a bilayer of boron phosphide on MoSSe (Se-Mo-S from the bottom) in AbA Ca stacking (stacking sequence read from the bottom up, capital letters denote anions, lattice-matched by strain) was studied in DFT (LDA) (remark: not checked against measurements), where its calculated VBM–CBM gap equals 0.86 eV.
tetragonal (P42/nmc) Hf0.5Zr0.5O2 with Tb on 18.8% of the cation sites and compensating vacancies on 4.69% of the O sites (stress-free, one quasi-random Hf13Zr13Tb6O61 cell) was studied in HSE06 on r2SCAN+rVV10 geometries (remark: not checked against measurements; the tetragonal cell is distorted, and is tetragonal only on average; nearer to cubic than to tetragonal; 4f levels left out), where its calculated VBM–CBM gap (counting any defect levels) equals 5.56 eV.
Hf₀.₅Zr₀.₅O₂ (polar orthorhombic Pca2₁) doped with Lu on 6.25% of the cation sublattice and charge-balanced by vacancies on 1.56% of O sites (ε = -2% (biaxial), (001) film, Hf₁₅Zr₁₅Lu₂O₆₃ SQS supercell, uniform P reversal along the tetragonal-mediated path) was studied in HSE06 on r2SCAN+rVV10 geometries, where its calculated VBM–CBM gap (at the transition state) equals 5.36 eV.
Within DFT-PBEsol, polar orthorhombic (Pca21) ZrO2 with Ti on 12.5% of the cation sites (clamped to the polar phase's (111) plane at +2% biaxial strain, in its own lowest orientation, one quasi-random Zr28Ti4O64 cell) (remark: not checked against measurements; the best-oriented polar phase is strongly distorted) is found to have a calculated VBM–CBM gap (counting any defect levels) of 3.08 eV.
a GaS multilayer of 4 layers with stacking sequence AbbA, CaaC, AbbA, BaaB (sites labeled bottom to top, uppercase for anions and lowercase for cations) was studied in DFT (LDA) (remark: not checked against measurements), where its calculated VBM–CBM gap equals 1.61 eV.
polar orthorhombic (Pca21) HfO2 with Y on 6.25% of the cation sites and compensating vacancies on 1.56% of the O sites ((111) film at -1% biaxial strain, one quasi-random Hf30Y2O63 cell, uniform polarization reversal with the polar and spacer layers swapping roles) was studied in HSE06 on r2SCAN+rVV10 geometries, where its calculated VBM–CBM gap (at the transition state) equals 5.37 eV.
Within HSE06 on r2SCAN+rVV10 geometries, ZrO₂ (polar orthorhombic Pca2₁) doped with Ga on 12.5% of the cation sublattice and charge-balanced by vacancies on 3.12% of O sites (coherent with the (001) plane of the polar phase at -2% biaxial strain, in its own most stable orientation, one SQS supercell (Zr₂₈Ga₄O₆₂)) (remark: not checked against measurements) is found to have a calculated VBM–CBM gap (counting any defect levels) of 5.39 eV.
layered hexagonal phase of GaN containing lithium at 12.5% and silicon at 25% of the cation sites, constrained to stay flat (fully relaxed, single Ga₃₀Si₁₂Li₆N₄₈ SQS) was studied in HSE06 on r2SCAN+rVV10 geometries (remark: this method missed its lab check), where its calculated VBM–CBM gap (counting any defect levels) equals 2.84 eV.